Calculated properties

| formula | symmetry | case | functional | result |
|---|---|---|---|---|
| BaPdZn₂In | Imm2 | at 2 GPa | BEEF-vdW | density of states within about 0.2 eV of the Fermi level 0.580 states/eV per atom |
| CdRhNiTl | F4̄3m | - | GGA-PBEsol | density of states within about 0.2 eV of the Fermi level 0.637 states/eV per atom; mean Fermi velocity 4.428 10⁵ m/s; elastic constant C11 137.7 GPa; elastic constant C12 152.7 GPa; elastic constant C44 72.48 GPa |